Simulation summary

With HISS, we obtain for a (110)-oriented tetragonal Sc4TiIn5 surface (space group P4/mmm) (thickness t = 4.4 Å) a magnetic moment of 0.1 μB/atom. Calculations on a (11-20) surface slab of Co3Cu (approximately 7 Å thick, {110} in cubic notation) with AM05 yield a magnetic moment of 1.2 μB/atom. With PBEsol, we obtain for a (100)-oriented tetragonal SrCoRuGe2 surface (space group I-4m2) (thickness t = 4.1 Å) (remark: doubtful: this method may have relaxed the cell to another structure than the given one) a magnetic moment of 0.3 μB/atom. With PBEsol+SOC, we obtain for a (10-10)-oriented trigonal FeCo3Ni8 surface (space group P-31m) (thickness t = 3.7 Å) a magnetic moment of 1.2 μB/atom. Calculations on a (110)-oriented cubic LiBa2RuO6 surface (space group Fm-3m) (thickness t = 5.6 Å) with r2SCAN+D3(BJ)-ATM yield a magnetic moment of 0.1 μB/atom. With HSE06, we obtain for a (010)-oriented monoclinic Fe2Pt2PdNi surface (space group Cm) (thickness t = 5.7 Å) a magnetic moment of 1.5 μB/atom. Calculations on a (001) film of FeCo6Ni2 (about 10 Å thick (on the ordered crystal's own axes)) with HSE06 yield a magnetic moment of 1.8 μB/atom. With r2SCAN, we obtain for a (001)-oriented monoclinic Na2IrO4 surface (space group C2/m) (thickness t = 5.2 Å) a magnetic moment of 0.1 μB/atom.